## Ni$_{5}$Ga$_{2}$Sb (space group I4/mmm)
r²SCAN results
N(E$_{F}$) with SOC: 0.47 per eV per atom

## YNi$_{2}$IrB (space group P4/mmm)
r²SCAN results
N(E$_{F}$) with SOC: 0.32 per eV per atom
cohesive energy per atom with spin-orbit coupling (SOC): 5.67 eV per atom